According to PBE0-D3(BJ)//ωB97X-D3(BJ), the addition WOCl4(g) + BCl3(g) → W(BCl2O)Cl5(g) (remark: not checked against measurements) has an enthalpy of the singlet transition state for step 1 of 2 relative to the separated reactants at 298 K of 46.5 kJ/mol. According to DFT (LDA), O-doped wurtzite Al0.83Sc0.17N with O on 6.25% of anion sites and charge-compensating vacancies on 2.08% of cation sites (unstressed single-domain crystal, disorder represented by a single Al39Sc8N45O3 quasirandom cell) (remark: not checked against measurements) has an elastic modulus C11 of 331 GPa, an elastic modulus C12 of 146 GPa, an elastic modulus C13 of 127 GPa, an elastic modulus C33 of 250 GPa and an elastic modulus C44 of 102 GPa. At the DFT (r2SCAN) level, the Frank partial at the edge of an interstitial-type faulted loop in InP (F-43m, no. 216) (Burgers vector b = 1/3⟨111⟩, dislocation line ∥ ⟨110⟩, stacking fault plane (111), most stable core found, periodic dipole array, core–core distance 21 Å) (remark: not checked against measurements; the cell has little or no gap, so it may not be converged) shows a shortest In-P bond length at the P core of 2.46 Å, a length of the most extended indium–phosphorus bond at the phosphorus core of 2.97 Å, a shortest P–P bond in the P dislocation core of 2.15 Å and a max. P-P bond length, P core of 2.19 Å. According to LAK on r²SCAN geometries, an O atom (bonded to 1 In and 2 Ga; 2.85 Å from the defect) at interstitial H (charge -1; as H on metal; nearest metals In at 1.8 Å, Ga at 2.4 Å, In at 2.6 Å, In at 3.2 Å and Zn at 3.4 Å) in non-crystalline In–Ga–Zn oxide with [In]:[Ga]:[Zn] = 2:1:1 (remark: such values missed their lab check; a learned potential made the glass; usually not the lowest form at this charge; includes a lasting rearrangement of the glass) has a ¹⁷O quadrupolar coupling constant C_Q of 6.13 MHz. At the r²SCAN ΔSCF on r²SCAN+rVV10 geometries level, a surface Co atom (bonded to H and 7 Si; 0.5 Å below the adsorbate-free surface's top heavy atom) beside reacted SiHMe3 (split into C3H9Si (on Co) and H (on Co and Si)) on clean Si-Co-Si trilayer-terminated CoSi2(111) (areal coverage of 0.91 per square nanometer) (remark: its lab check passed, but had no case like this; its calibration, in a metal, may not carry over; other products may be lower) shows a Co 2p3/2 BE (vs. E_F, one-point calibration to experiment) of 778.44 eV. According to r²SCAN + dilute-defect thermodynamics, an Al_Ni center in Al3Ni5 (Cmmm, no. 65) (Ni(4e) site, setting with a < b) (remark: not checked against measurements) has an effective defect formation energy in the stoichiometric compound at low temperature of 1.37 eV. At the DFT (r2SCAN) level, Mn at a Σ17(530)[001] STGB of bcc Mo (A = 0.87 nm² per solute) (remark: only its sign was checked against measurements) shows an effect of solute on work of separation, per solute atom, Rice-Wang (positive = cohesion-enhancing, negative = embrittling), ground-state solute site on either fracture surface of -0.84 eV and a segregation-induced change in ideal work of fracture per unit area, solute at its most stable site on either fracture surface of -0.15 J/m2. At the DFT (r2SCAN) level, an O atom (bonded to 2 In, 1 Ga and 1 Zn; 3.60 Å from the defect) at interstitial H (charge +1; as a hydroxyl; nearest metals Zn at 2.3 Å, In at 2.5 Å, Zn at 2.6 Å, Ga at 2.6 Å and Zn at 2.8 Å) in a-InGaZnO4 (remark: such values missed their lab check; a learned potential made the glass; the sign means little, as η is near 1) shows a ¹⁷O quadrupolar coupling constant C_Q of 2.73 MHz and an EFG asymmetry parameter η of 0.91. At the HSE06 on r²SCAN geometries level, an In atom (neighbours O at 2.06, 2.10, 2.12, 2.16, 2.40 and 2.64 Å; nearest metal Ga at 3.18 Å; 4.85 Å from the defect) at an O vacancy (charge +1; the missing O was bonded to 1 In, 1 Ga and 1 Zn; nearest metals Ga at 1.9 Å, Zn at 2.0 Å, In at 2.9 Å, Ga at 3.1 Å and Ga at 3.2 Å) in non-crystalline In–Ga–Zn oxide with [In]:[Ga]:[Zn] = 1:2:1 (remark: not checked against measurements; a learned potential made the glass; this method's Ga and In couplings were 30 to 70% too small in two measured radicals; the isotropic part lacks core polarization; this form is never the stable one in HSE06) shows an isotropic hyperfine parameter a for In-115 of 67.1 MHz, a smallest-magnitude eigenvalue of the In-115 hyperfine matrix of 64.9 MHz, a ¹¹⁵In hyperfine interaction along the principal axis of second-strongest coupling of 65.4 MHz and a ¹¹⁵In HFCC (largest-magnitude principal component) of 71.1 MHz. According to optB86b-vdW, 4L-MoSe2 (AbA CaC AbA BcB) (anion positions in capital letters, lowest atomic plane first) (remark: not checked against measurements) has an average electrostatic potential at the atoms of layer 2 relative to those of layer 1 (layers numbered from the bottom) of 58.0 mV, an average electrostatic potential at the atoms of layer 3 relative to those of layer 2 (layers numbered from the bottom) of -50.3 mV and an average electrostatic potential at the atoms of layer 4 relative to those of layer 3 (layers numbered from the bottom) of -60.0 mV. At the r²SCAN+rVV10 level, HCl adsorbed on graphite(0001) (coverage 0.77 per nm², intact) (remark: not checked against measurements) shows an E_ads (negative for stable adsorption) of -0.18 eV. At the ωB97M-V/SMD//B3LYP-D4 level, the breaking of the silicon-silicon bond in SiH2F-SiH3 (a molecular model of silicon) by the F⁻ ion in water (3 extra explicit H2O, [etchant] = 1 M, associative pathway) (remark: this method missed its lab check; rough, as its top isn't a saddle) shows a Gibbs free energy barrier at 25 °C (largest rise from the reactants or any preceding minimum) of 62.6 kJ/mol, a log10(k_Eyring/s⁻¹) per bond at 25 °C with 1 mol/L etchant of 1.8 and an Eyring log(k_2/M⁻¹ s⁻¹) per bond at 25 °C and infinite dilution of 2.2. According to rev-vdW-DF2//r²SCAN+rVV10, the reaction O-H* + HfCl4 → O-HfCl3* + HCl at a full inhibitor layer of trimethoxy(propyl)silane (bound by Si(nPr)(OMe)3 + H* → SiC5H13O2* + CH4O; 2.3 per nm²), less one molecule per cell, on hydroxylated monoclinic ZrO2(-111) facet bearing 4.5 bridging OH groups per square nanometer (slab cell with a surface area of 1.33 nm²) (remark: not checked against measurements) has an adsorbed-product state energy with respect to the isolated reactants of -2.02 eV and an E(separated products) − E(separated reactants) of -1.61 eV. At the r²SCAN+rVV10 level, a neutral S atom on Si's site in Si(001) surface with a 2×1 surface unit cell and H termination (lateral cell area of 2.36 nm²) (remark: includes a rearrangement of the surface) shows a bond-averaged d(S–host) for S in the surface atomic layer of 2.32 Å and a mean length of the S atom's bonds to the host (in the third atomic layer (under a dimer row)) of 2.28 Å. According to r²SCAN+rVV10//rev-vdW-DF2, the dissociation of adsorbed SiHN(CH3)2 into adsorbed N(CH3)2 and SiH on the Si-terminated NbSi2(10-12) surface (remark: the same calculation in rev-vdW-DF2 missed its lab check; the barrier may be too low, as DFT didn't follow the whole path) has an intrinsic activation energy of the surface step, from the adsorbed reactant of 0.33 eV. According to a collision-limit estimate on ωB97M-V//PBE0-D3(BJ), the gas-phase reaction RhCp(CO)(NCMe) → RhCp(CO) + MeCN (NCMe: acetonitrile) (remark: not checked against measurements; a ground state's spin is unsure) has a log10(k∞,max/s⁻¹) at 200 °C of 4.0, a log10(k∞,max/s⁻¹) at 300 °C of 6.4 and a log10(k∞,max/s⁻¹) at 400 °C of 8.1. At the TASK on r²SCAN geometries level, the P42/mnm phase of SnO2 containing 1.1×10²¹ tungsten atoms per cm³ in place of 4.17% of its tin atoms (non-SOC calculation, ordered array of neutral impurities, host at its undoped r2SCAN lattice constants) (remark: not checked against measurements; dopant states pin the Fermi level, so the carrier count is an estimate) shows a band velocity relative to the undoped band's (corrected for the array's band folding, conduction band, at the level that 0.5 electrons per dopant would reach) of 0.97, a spectral weight kept by the unfolded band (conduction band, at the level that 0.5 electrons per dopant would reach) of 97 %, a share of the band on W (conduction band, at the level that 0.5 electrons per dopant would reach) of 0.5 % and a share of the band on the replaced atom before doping (conduction band, at the level that 0.5 electrons per dopant would reach) of 2.4 %. According to DFT (r2SCAN), bcc-Ta ATGB Σ3 (55-4)/(-1-18) (tilt axis [1-10]) has a d_min(Ta-Ta) of 2.58 Å. At the hybrid DFT (HSE06) level, O-site N in amorphous In-Zn mixed oxide ([In]:[Zn] = 5:1) (O site, first coordination shell in the undefected structure: 3 In at 2.09, 2.10, 2.16 Å) (remark: a learned potential made the glass; not checked against measurements, and a related check on crystals missed; a single hole may be bound too weakly; one site in one model; may include the glass's own relaxation) shows a donor level (1+/0) below E_c of -0.36 eV, an acceptor level (0/1-) below E_c of 0.69 eV, a donor level (1+/0) above E_v of 2.27 eV and an acceptor level (0/1-) above E_v of 1.22 eV. According to DFT (r2SCAN), an O atom (neighbours Zn at 2.02 Å (which has 4 O), In at 2.11 Å (4 O), In at 2.24 Å (6 O), In at 2.30 Å (6 O); 5.44 Å from the defect) at an O vacancy (charge +1; the missing O was bonded to 2 In, 1 Ga and 1 Zn; nearest metals In at 2.4 Å, In at 2.4 Å, Zn at 2.5 Å, Ga at 2.7 Å and Ga at 3.2 Å) in non-crystalline In–Ga–Zn oxide with [In]:[Ga]:[Zn] = 2:1:3 (remark: not checked against measurements; a learned potential made the glass; it may ionize in a larger cell; this form is never the stable one in HSE06) has a Fermi contact coupling A_iso of ¹⁷O of -58.3 MHz, a ¹⁷O hyperfine coupling A_xx (smallest-magnitude principal value) of -46.4 MHz, a principal ¹⁷O HFCC (middle in magnitude) of -46.4 MHz and a largest-magnitude principal value of the ¹⁷O hyperfine tensor of -82.0 MHz. At the DFT (PBEsol) level, anatase-type TiO2 with Ti-site co-doping by 1 Mg and 1 W per 8 formula units (lowest in energy of the arrangements tried, relaxed to σ_ij = 0, P-42m space group, indexed on the ideal anatase cell with a ≤ b) (remark: the same calculation in r2SCAN+rVV10 missed its lab check) shows a soft-mode frequency along the a axis of 112 1/cm, a b-axis soft-mode frequency of 112 1/cm, a frequency of the soft mode polarized along c of 338 1/cm, a Δε_soft/ε_ion along a of 0.11, a fraction of the b-axis ionic permittivity due to the soft mode of 0.11 and a c-axis soft-mode contribution normalized to the c-axis ionic dielectric constant of 0.84. At the r²SCAN+rVV10 level, Lu-doped tetragonal (P42/nmc) Hf0.5Zr0.5O2 with Lu on 6.25% of cation sites and compensating vacancies on 1.56% of O sites (coherent with the (111) plane of the polar phase at +2% biaxial strain, in its own most stable orientation, one SQS supercell (Hf15Zr15Lu2O63)) (remark: the tetragonal cell is distorted, and is tetragonal only on average) shows a mass per unit volume of 8.245 g/cm3 and an ω_eff of the polar phonons of 223 1/cm. At the RPBE//rev-vdW-DF2 level, the elementary step cyclo[C(CH2CH3)(SiH2)CHCHCHCH]* → C5H4Et* + SiH2* on the NiSi(111) surface terminated by both nickel and silicon (remark: not checked against measurements) shows a ΔE_r (each adsorbed species calculated separately) of -0.86 eV. At the PBE0-D3(BJ)//ωB97X-D3(BJ) level, the gas-phase ion-pair formation e⁻ + SnCl(NMe2)2 → Sn(NMe2)2⁺ + Cl⁻ + e⁻ (remark: not checked against measurements) shows a thermodynamic threshold energy at 0 K of 5.84 eV.